First-principles data

Sc2GaAlSe6 (Cm) | DFT (LDA) | volume per atom: 22.1 Å³ per atom
RuCrCN (P6_3mc), at 7.5 GPa | DFT (r2SCAN) | computed electronic band gap: 0.00 eV
GaAlP2 (gallium aluminum phosphide) (R3m), +3% uniaxial strain along [1-100] | GFN1-xTB (tight binding) | strain energy: 6.157 meV/atom | longitudinal stress in uniaxial tension (+) or compression (−): 3.005 GPa
SbGaN2 (P3m1) | rSCAN (remark: doubtful: the gap is so narrow that the bands may be inverted) | electron band mass: 0.76 m0
Na3LiS4 (sodium lithium sulfide) (P-6m2), -3% uniaxial strain along [0001], other dimensions held | DFT-PBEsol | strain energy: 3.411 meV/atom | longitudinal stress in uniaxial tension (+) or compression (−): -1.739 GPa
InSb3Se2Te4 (Cm) | MACE-MPA-0+D3(BJ) (machine-learned potential) | G_H: 13.82 GPa | Young's modulus E in the Hill approximation: 36.39 GPa | VRH Poisson's ratio: 0.316 | speed of sound (longitudinal, polycrystalline): 2.824 km/s | transverse elastic wave velocity in the polycrystal: 1.465 km/s | θ_D^el: 157.8 K
Al-V-Re compound AlVRe2 (F-43m), +1.5% uniaxial strain along [001] | CHGNet 0.3.0 (machine-learned potential) | strain energy: -0.175 meV/atom | longitudinal stress in uniaxial tension (+) or compression (−): -0.272 GPa
Ni21Pb2C6 (nickel lead carbide) (Fm-3m) | DFT-PBE | volume per atom: 10.1 Å³ per atom
Cs2Cd3N2Se (P6/mmm) | DFT-PBE | K_0: 21 GPa
SiGe5N8 (Pm) | DFT (LDA) | electron band mass: 0.31 m0
spinel ZnIn2O4 (Fd-3m), -1% uniaxial strain along [110] | DFT-PBEsol | strain energy: 0.724 meV/atom | longitudinal stress in uniaxial tension (+) or compression (−): -1.680 GPa
Co2GeSi (P2_1), -1.6% biaxial strain in the (100) plane | DFT-PBE | distance from Si to its farthest first-shell neighbor: 2.852 Å | (100) out-of-plane strain: 1.531 %
LaN (lanthanum nitride) (Fm-3m), on the lattice of TmN | DFT-PBE | ⟨d_NN⟩: 2.413 Å | average La-site bond length (6 nearest neighbors): 2.413 Å
ScInAl2N4 (scandium indium aluminum nitride) (P1), P1 order with 56% unlike pairs | hybrid DFT (HSE06) (remark: doubtful: it includes the strain energy of another functional's geometry) | energy per atom referenced to the Pm atomic arrangement: -8.168 meV/atom
Cu2H2OS (Pm), +1.6% biaxial strain in the (001) plane | DFT-PBE | lattice parameter a: 4.363 Å | lattice parameter b: 3.820 Å | c lattice constant: 4.298 Å | crystal density: 4.107 g/cm³ | ⟨d_NN⟩: 1.489 Å | distance from copper to the closest atom in its first coordination shell: 2.011 Å
Y-Mn-Ga compound YMn4Ga8 (I4/mmm) | DFT-PBE | max. atomic spin moment m_s: 2.290 μ_B